crystal  space group  theory  result
Ge₂Ni₃PdSi₂  Pm, No. 6  DFT (LDA)  density of states within about 0.2 eV of the Fermi energy 0.278 states/eV per atom
Li2TaSbO6  R3  DFT (PBEsol)  elastic Debye temperature θ_D 601.1 K